{"formula": "CdAl2SO3", "sg": "R-3m", "xc": "DFT-LDA", "remark": "doubtful: it includes the strain energy of another functional's geometry", "E_mix (ref. CdAl2O4 and CdAl2S4, both Fd-3m) [meV atom⁻¹]": 169.8}
{"formula": "CdAl2S2O2", "sg": "Imma", "xc": "MACE-MPA-0 (machine-learned potential)", "remark": "doubtful: the cell and its end members may not have kept one structure", "E_mix (ref. CdAl2O4 and CdAl2S4, both Fd-3m) [meV atom⁻¹]": 157.5}